First-principles data

## La₂TiIr₃Si₄ (P-4m2)
r2SCAN results
free-carrier plasma frequency: 3.59 eV
root mean square (RMS) electron velocity on the Fermi surface: 3.56 ×10⁵ m/s
ρλ: 15.6 ×10⁻¹⁶ Ω m²
ħω_p,min: 1.99 eV
maximum Drude plasma frequency: 4.17 eV
electrical resistivity times electron mean free path (ρ·λ) for transport along the best axis: 12.4 ×10⁻¹⁶ Ω m²

## Ta₅Ir₄Au (P4/mmm)
r2SCAN results
average QTAIM atomic volume of Ta: 13.2 Å^3
average QTAIM atomic volume of Ir: 18.8 Å^3
average QTAIM atomic volume of Au: 20.1 Å^3